Simulation summary

cadmium telluride (space group No. 216), in shear on (110) along [1-10], other stresses relaxed; DFT-r2SCAN; distance between the Cd-Te neighbours that the load stretches most (at 38.5% shear strain): 2.865 Å; distance between the Cd-Te neighbours that the load stretches most (at 42% shear strain): 2.873 Å; distance between the Cd-Te neighbours that the load stretches most (at 45.5% shear strain): 2.882 Å